Calculations on HfPd2Zn in Fm-3m with r2SCAN meta-GGA yield a magnetization M of 0.00 μ_B/atom.
Calculations on cubic Co7 Mn4 Si6 in #229 with r2SCAN meta-GGA (remark: the magnetic order is undecided) yield a magnetization M of 1.05 μ_B/atom.
Calculations on cubic Mn1 W1 in #221 with DFT (PBE) yield a magnetization M of 0.00 μ_B/atom.
Calculations on hexagonal B1 Be1 Hf1 in #194 with r2SCAN meta-GGA yield a magnetization M of 0.00 μ_B/atom.
Calculations on monoclinic Br3 K7 Mn2 O6 in #8 with r2SCAN meta-GGA yield a magnetization M of 0.00 μ_B/atom.
With r2SCAN meta-GGA, we obtain for Na3Rh4Ge4 in I-43m a magnetization M of 0.00 μ_B/atom.
With r2SCAN meta-GGA, we obtain for orthorhombic H2 Mg1 in #47 a magnetization M of 0.00 μ_B/atom.
With DFT (PBEsol), we obtain for orthorhombic P1 V2 in #59 a magnetization M of 0.00 μ_B/atom.
With r²SCAN+rVV10, we obtain for rhombohedral Br9 Cs3 Zr2 in #160 a magnetization M of 0.00 μ_B/atom.
With r2SCAN meta-GGA, we obtain for monoclinic Ag1 Li1 O2 in #12 a magnetization M of 0.00 μ_B/atom.
Calculations on cubic Al1 Hf1 Rh1 V1 in #216 with DFT (PBE) yield a magnetization M of 0.75 μ_B/atom.
Calculations on hexagonal Br3 Rb1 V1 in #194 with r²SCAN+U yield a magnetization M of 0.00 μ_B/atom.
With r2SCAN meta-GGA, we obtain for LaMoO4Br in P-1 a magnetization M of 0.00 μ_B/atom.
With r2SCAN meta-GGA, we obtain for tetragonal K1 Li1 Ni1 O2 in #129 a magnetization M of 0.00 μ_B/atom.
With r²SCAN+rVV10, we obtain for BaSb2O6 in P-31m a magnetization M of 0.00 μ_B/atom.
With r2SCAN meta-GGA, we obtain for cubic Cr1 N2 in #227 (remark: the magnetic order is undecided) a magnetization M of 0.00 μ_B/atom.
Calculations on monoclinic Li10 Pb3 Zn7 in #5 with r2SCAN meta-GGA yield a magnetization M of 0.00 μ_B/atom.
With r²SCAN+U, we obtain for monoclinic Ni1 O3 Rb2 in #12 a magnetization M of 0.00 μ_B/atom.
Calculations on tetragonal ordered Gd4Mg0.5Zn0.5 in #123 with DFT (PBE) yield a magnetization M of 3.00 μ_B/atom.
Calculations on Li3AlO3 in P-31m with r2SCAN meta-GGA yield a magnetization M of 0.00 μ_B/atom.
With r2SCAN meta-GGA, we obtain for Mn3Sb2 in Ibam a magnetization M of 1.00 μ_B/atom.
Calculations on CsTl4I5 in C2/m with DFT (PBE) yield a magnetization M of 0.00 μ_B/atom.
With DFT (PBE), we obtain for orthorhombic Cl6 Ra1 Th1 in #43 a magnetization M of 0.00 μ_B/atom.
Calculations on monoclinic K1 Sb2 in #12 with HSEsol yield a magnetization M of 0.00 μ_B/atom.
With r2SCAN meta-GGA, we obtain for orthorhombic Na2 O3 Ti1 in #70 a magnetization M of 0.00 μ_B/atom.
With r²SCANh, we obtain for tetragonal Al3 Li1 P4 Zn1 in #115 a magnetization M of 0.00 μ_B/atom.
Calculations on TlBi2O4Br in P4/mmm with r2SCAN meta-GGA yield a magnetization M of 0.00 μ_B/atom.
With r2SCAN meta-GGA, we obtain for hexagonal Be1 Os3 Si2 Zr3 in #189 a magnetization M of 0.00 μ_B/atom.
With r2SCAN meta-GGA, we obtain for RbBe2F5 in P321 a magnetization M of 0.00 μ_B/atom.
With optB86b-vdW, we obtain for 2H-TaS2 a magnetization M of 0.00 μ_B/atom.
With r2SCAN meta-GGA, we obtain for tetragonal Cu1 Ni1 Si2 Y1 in #119 a magnetization M of 0.00 μ_B/atom.
With r2SCAN meta-GGA, we obtain for Sr3Cu2O7 in I4/mmm a magnetization M of 0.02 μ_B/atom.